First-principles data

With DFT-r2SCAN, we obtain for the positive Frank partial dislocation in ZnTe (F-43m, cubic) (b = 1/3⟨111⟩, line direction ⟨110⟩, stacking fault on (111), lowest-energy core structure found, dislocation dipole array with core separation 22 Å) (remark: not checked against measurements) a smallest Zn-Te bond distance at the Te core of the dislocation of 2.57 Å, a largest Zn–Te bond distance at the Te core of 2.86 Å and a Te-Te bond length at the Te core of 2.78 Å.